## polar Pca2₁ phase of Hf₀.₅Zr₀.₅O₂ with 3.12 cat.% Mg and compensating vacancies on 1.56% of O sites, (111) film at +1% biaxial strain, one quasi-random Zr16Hf15MgO63 cell, single domain, axis 1 the long one and 3 along the polarization as counted from fluorite
r²SCAN results
remark: not checked against measurements
elastic constant C44: 81 GPa
elastic constant C55: 69 GPa
elastic constant C66: 109 GPa

## Hf₀.₅Zr₀.₅O₂:(Sc,F) in the polar Pca2₁ phase, 6.25% cation-site Sc and 3.12% anion-site F, stress-free, one quasi-random Hf15Zr15Sc2O62F2 cell, single domain, axis 1 the long one and 3 along the polarization as counted from fluorite
PBEsol results
remark: not checked against measurements
elastic constant C44: 84 GPa
elastic constant C55: 86 GPa
elastic constant C66: 122 GPa

## Zr-doped polar orthorhombic (Pca2_1) HfO₂ with Zr on 50% of cation sites, the dopants filling adjacent cation planes normal to the polar phase's c axis in turn, stress-free, Hf16Zr16O64 cell, single domain, axis 1 the long one and 3 along the polarization as counted from fluorite
PBEsol results
remark: not checked against measurements
elastic constant C44: 87 GPa
elastic constant C55: 89 GPa
elastic constant C66: 128 GPa

## Sc,Mo-codoped polar orthorhombic ZrO₂ (Pca2₁) with 6.25% Sc and 3.12% Mo on the cation sites, stress-free, one quasi-random Zr29Sc2MoO64 cell, single domain, axis 1 the long one and 3 along the polarization as counted from fluorite
PBEsol results
remark: not checked against measurements
elastic constant C44: 79 GPa
elastic constant C55: 78 GPa
elastic constant C66: 114 GPa

## polar Pca2₁ phase of HfO₂ with 6.25 cat.% Gd and compensating vacancies on 1.56% of O sites, (001) film at +3% biaxial strain, one quasi-random Hf30Gd2O63 cell, single domain, axis 1 the long one and 3 along the polarization as counted from fluorite
PBEsol results
remark: not checked against measurements
elastic constant C44: 75 GPa
elastic constant C55: 33 GPa
elastic constant C66: 80 GPa

## Si-alloyed polar Pca2₁ ZrO₂ with Si on 6.25% of cation sites, stress-free, one quasi-random Zr30Si2O64 cell, single domain, axis 1 the long one and 3 along the polarization as counted from fluorite
PBEsol results
remark: not checked against measurements
elastic constant C44: 72 GPa
elastic constant C55: 33 GPa
elastic constant C66: 85 GPa

## polar orthorhombic (Pca21) Hf0.5Zr0.5O2, stress-free, one quasi-random Hf16Zr16O64 cell, single domain, axis 1 the long one and 3 along the polarization as counted from fluorite
LDA results
remark: not checked against measurements
elastic constant C44: 92 GPa
elastic constant C55: 98 GPa
elastic constant C66: 138 GPa

## N-substituted o-HfO₂ (Pca2₁, polar) with N on 6.25% of anion sites and compensating vacancies on 3.12% of O sites, stress-free, Hf32O58N4 cell, single domain, axis 1 the long one and 3 along the polarization as counted from fluorite
LDA results
remark: not checked against measurements
elastic constant C44: 78 GPa
elastic constant C55: 85 GPa
elastic constant C66: 114 GPa

## polar Pca2₁ phase of ZrO₂ with 6.25 cat.% Y and compensating vacancies on 1.56% of O sites, stress-free, one quasi-random Zr30Y2O63 cell, single domain, axis 1 the long one and 3 along the polarization as counted from fluorite
r²SCAN+rVV10 results
remark: not checked against measurements
elastic constant C44: 82 GPa
elastic constant C55: 77 GPa
elastic constant C66: 111 GPa

## polar orthorhombic (Pca21) Hf0.5Zr0.5O2 with Al on 3.12% of the cation sites, Ga on 3.12% of the cation sites and compensating vacancies on 1.56% of the O sites, stress-free, one quasi-random Hf15Zr15AlGaO63 cell, single domain, axis 1 the long one and 3 along the polarization as counted from fluorite
LDA results
remark: not checked against measurements
elastic constant C44: 66 GPa
elastic constant C55: 66 GPa
elastic constant C66: 107 GPa

## polar orthorhombic (Pca21) ZrO2 with Ca on 3.12% of the cation sites and compensating vacancies on 1.56% of the O sites, (111) film at +2% biaxial strain, one quasi-random Zr31CaO63 cell, single domain, axis 1 the long one and 3 along the polarization as counted from fluorite
PBEsol results
remark: not checked against measurements
elastic constant C44: 68 GPa
elastic constant C55: 57 GPa
elastic constant C66: 88 GPa

## Y,V-codoped polar orthorhombic ZrO₂ (Pca2₁) with 3.12% Y and 3.12% V on the cation sites, stress-free, one quasi-random Zr30YVO64 cell, single domain, axis 1 the long one and 3 along the polarization as counted from fluorite
r²SCAN results
remark: not checked against measurements
elastic constant C44: 79 GPa
elastic constant C55: 67 GPa
elastic constant C66: 104 GPa

## Ce-alloyed polar Pca2₁ Hf₀.₅Zr₀.₅O₂ with Ce on 12.5% of cation sites, (001) film at +2% biaxial strain, one quasi-random Hf14Zr14Ce4O64 cell, single domain, axis 1 the long one and 3 along the polarization as counted from fluorite
r²SCAN+rVV10 results
remark: not checked against measurements
elastic constant C44: 80 GPa
elastic constant C55: 64 GPa
elastic constant C66: 94 GPa

## polar o-phase of HfO₂ (Pca2₁), (011) film at +3% biaxial strain, single domain, axis 1 the long one and 3 along the polarization as counted from fluorite
r²SCAN+rVV10 results
remark: not checked against measurements
elastic constant C44: 91 GPa
elastic constant C55: 59 GPa
elastic constant C66: 114 GPa

## polar Pca2₁ phase of ZrO₂ with 18.8 cat.% Gd and compensating vacancies on 4.69% of O sites, stress-free, one quasi-random Zr26Gd6O61 cell, single domain, axis 1 the long one and 3 along the polarization as counted from fluorite
LDA results
remark: not checked against measurements; the polar phase is strongly distorted; a more distorted form of the stress-free polar phase is lower; linear only in small strains
elastic constant C44: 62 GPa
elastic constant C55: 57 GPa
elastic constant C66: 70 GPa

## polar Pca2₁ phase of HfO₂ with 12.5 cat.% Gd and compensating vacancies on 3.12% of O sites, (001) film at -2% biaxial strain, one quasi-random Hf28Gd4O62 cell, single domain, axis 1 the long one and 3 along the polarization as counted from fluorite
r²SCAN results
remark: not checked against measurements
elastic constant C44: 81 GPa
elastic constant C55: 71 GPa
elastic constant C66: 114 GPa